Task: estimate the r²SCAN result for an In atom (bonded to 5 O and 1 H; to 5 O without the defect; 2.11 Å from the defect) at interstitial H (charge -1; as H on metal; nearest metals Zn at 1.9 Å, In at 1.9 Å, In at 2.1 Å, In at 3.1 Å and In at 3.2 Å) in amorphous In-Ga-Zn oxide (In:Ga:Zn = 3:1:1) (remark: such values missed their lab check, which had only other elements; a learned potential made the glass; usually not the lowest form at this charge; includes a lasting rearrangement of the glass).
Answer: ¹¹⁵In NMR quadrupolar coupling parameter C_Q -86 MHz and quadrupolar asymmetry 0.75

Task: estimate the LAK on r²SCAN geometries result for an In atom (bonded to 5 O; 2.74 Å from the defect) at an O vacancy with one H 3.4 Å away (charge +1; as H on metal; the missing O was bonded to 1 In and 3 Ga; the metals nearest to the vacant site are Ga at 1.8 Å, Ga at 2.0 Å, Ga at 2.2 Å, In at 2.7 Å and Ga at 3.3 Å) in amorphous In-Ga-O with In:Ga = 1:2 (remark: such values missed their lab check, which had only other elements; a learned potential made the glass).
Answer: ¹¹⁵In NMR quadrupolar coupling parameter C_Q 245 MHz

Q: What does r²SCAN give for an In atom (bonded to 6 O; 3.46 Å from the defect) at interstitial H (charge +1; as a hydroxyl; nearest metals Ga at 2.4 Å, Ga at 2.5 Å, Zn at 2.6 Å, Zn at 2.7 Å and Ga at 2.9 Å) in amorphous In-Ga-Zn-O (In:Ga:Zn = 1:3:6) (remark: such values missed their lab check, which had only other elements; a learned potential made the glass)?
A: The ¹¹⁵In NMR quadrupolar coupling parameter C_Q is 222 MHz and the quadrupolar asymmetry is 0.82.

Task: estimate the r²SCAN result for an In atom (bonded to 4 O; to 5 O without the defect; 2.57 Å from the defect) at an O vacancy (charge +2; the missing O was bonded to 1 In, 1 Ga and 2 Zn; nearest metals Zn at 2.2 Å, Zn at 2.4 Å, Ga at 2.5 Å, In at 2.6 Å and Ga at 3.5 Å) in amorphous InGaZnO₄ (a-InGaZnO₄) (remark: such values missed their lab check, which had only other elements; a learned potential made the glass).
Answer: ¹¹⁵In NMR quadrupolar coupling parameter C_Q -357 MHz and quadrupolar asymmetry 0.74